Simulation summary

Q: What does rev-vdW-DF2 give for an ordered monolayer of the thiol C12H10S (R-SH → RS* + ½ H2, R = biphenyl-4-yl) on clean Pt(111) single-crystal surface (Γ = 4.28 molecules nm⁻², 2/cell) (remark: this kind of calculation missed its lab check; such tilts were far too large)?
A: The avg. tail tilt vs. surface normal is 33 degrees.

Q: What does rev-vdW-DF2 give for an ordered monolayer of the thiol C4H10S (R-SH → RS* + ½ H2, R = butyl) on clean Ru(0001) single-crystal surface (Γ = 4.54 molecules nm⁻², 2/cell) (remark: this kind of calculation missed its lab check; such tilts were far too large)?
A: The avg. tail tilt vs. surface normal is 50.5 degrees.

Q: What does rev-vdW-DF2 give for an ordered monolayer of the carboxylic acid C19H38O2 (R-COOH → RCOO* + ½ H2, R = octadecyl) on clean Ta(110) single-crystal surface (Γ = 5.21 molecules nm⁻², 2/cell) (remark: this kind of calculation missed its lab check; such tilts were far too large; a carboxylate has bent over, and binds through its carbon too)?
A: The avg. tail tilt vs. surface normal is 27 degrees.

Q: What does rev-vdW-DF2 give for an ordered monolayer of the phosphonic acid C11H25O4P (R-PO(OH)2 → RPO3H* + H*, R = 11-hydroxyundecyl, H* on a surface anion) on bare monoclinic HfO2(-111) (4.58 molecules per nm², 2 per cell) (remark: this kind of calculation missed its lab check; such tilts were far too large; a proton has passed between the heads, so the equation gives their average form)?
A: The avg. tail tilt vs. surface normal is 36 degrees.

Q: What does rev-vdW-DF2 give for an ordered monolayer of the sulfonic acid C12H26O3S (R-SO3H → RSO3* + H*, R = dodecyl, H* on a surface anion) on bare anatase TiO2(101) (5.17 molecules per nm², 2 per cell) (remark: this kind of calculation missed its lab check; such tilts were far too large)?
A: The avg. tail tilt vs. surface normal is 25.5 degrees.

Q: What does rev-vdW-DF2 give for an ordered monolayer of the thiol C4H10S (R-SH → RS* + ½ H2, R = butyl) on clean Ir(111) single-crystal surface (Γ = 4.49 molecules nm⁻², 2/cell) (remark: this kind of calculation missed its lab check; such tilts were far too large)?
A: The avg. tail tilt vs. surface normal is 39 degrees.

Q: What does rev-vdW-DF2 give for an ordered monolayer of the carboxylic acid C19H38O2 (R-COOH → RCOO* + ½ H2, R = octadecyl) on clean Cu(111) single-crystal surface (Γ = 5.21 molecules nm⁻², 2/cell) (remark: this kind of calculation missed its lab check; such tilts were far too large)?
A: The avg. tail tilt vs. surface normal is 26 degrees.

Q: What does rev-vdW-DF2 give for an ordered monolayer of the alkyne C20H38 (Si-H* + R-C≡CH → Si-CH=CHR*, R = octadecyl) on Si(111) surface whose outermost atoms are each bonded to one terminal H (Γ = 5.21 molecules nm⁻², 2/cell) (remark: this kind of calculation missed its lab check; such tilts were far too large)?
A: The avg. tail tilt vs. surface normal is 39.5 degrees.

Task: estimate the rev-vdW-DF2 result for an ordered monolayer of the aminosilane C15H35NSi (O-H* + R-SiMe2(NMe2) → O-SiMe2R* + HNMe2, R = undecyl) on hydroxylated (0001) surface of α-quartz SiO2 (geminal silanols, 9.7 OH/nm²) (Γ = 3.25 molecules nm⁻², 2/cell) (remark: this kind of calculation missed its lab check; such tilts were far too large).
Answer: avg. tail tilt vs. surface normal 51.5 degrees

Q: What does rev-vdW-DF2 give for an ordered monolayer of the carboxylic acid C19H38O2 (R-COOH → RCOO* + H*, R = octadecyl, H* on a surface anion) on bare monoclinic WO3(001) (3.69 molecules per nm², 2 per cell) (remark: this kind of calculation missed its lab check; such tilts were far too large; protons moved, so the layer isn't quite the equation's product)?
A: The avg. tail tilt vs. surface normal is 49 degrees.

Q: What does rev-vdW-DF2 give for an ordered monolayer of the thiol C10H5F17S (R-SH → RS* + H*, R = 1H,1H,2H,2H-perfluorodecyl, H* on a surface anion) on bare α-Al2O3(0001) (2.04 molecules per nm², 2 per cell) (remark: this kind of calculation missed its lab check; such tilts were far too large; a surface atom has sunk, which raises the work function, and another form may be as low)?
A: The avg. tail tilt vs. surface normal is 57 degrees.

Q: What does rev-vdW-DF2 give for an ordered monolayer of the alcohol C10H5F17O (R-OH → RO* + H*, R = 1H,1H,2H,2H-perfluorodecyl, H* on a surface anion) on bare Cu2O(111) (2.15 molecules per nm², 2 per cell) (remark: this kind of calculation missed its lab check; such tilts were far too large; a non-stoichiometric surface may be more stable; protons moved, so the layer isn't quite the equation's product; includes a rearrangement of the surface)?
A: The avg. tail tilt vs. surface normal is 60.5 degrees.

Q: What does rev-vdW-DF2 give for an ordered monolayer of the carboxylic acid C12H24O2 (R-COOH → RCOO* + ½ H2, R = undecyl) on clean Mo(110) single-crystal surface (Γ = 4.09 molecules nm⁻², 2/cell) (remark: this kind of calculation missed its lab check; such tilts were far too large; a carboxylate has bent over, and binds through its carbon too)?
A: The avg. tail tilt vs. surface normal is 46 degrees.

Q: What does rev-vdW-DF2 give for an ordered monolayer of the amine C6H7N (R-NH2 → RNH2*, R = phenyl) on bare TiN(100) (3.2 molecules per nm², 2 per cell) (remark: this kind of calculation missed its lab check; such tilts were far too large)?
A: The avg. tail tilt vs. surface normal is 53.5 degrees.

Q: What does rev-vdW-DF2 give for an ordered monolayer of the amine C4H11N (R-NH2 → RNH2*, R = butyl) on bare m-ZrO2(-111) surface (Γ = 4.51 molecules nm⁻², 2/cell) (remark: this kind of calculation missed its lab check; such tilts were far too large)?
A: The avg. tail tilt vs. surface normal is 17 degrees.

Task: estimate the rev-vdW-DF2 result for an ordered monolayer of the alkene C8H8 (Ge-H* + R-CH=CH2 → Ge-CH2CH2R*, R = phenyl) on (2×1)-reconstructed Ge(100) surface with each dimer atom capped by a single H (Γ = 3.13 molecules nm⁻², 2/cell) (remark: this kind of calculation missed its lab check; such tilts were far too large).
Answer: avg. tail tilt vs. surface normal 26 degrees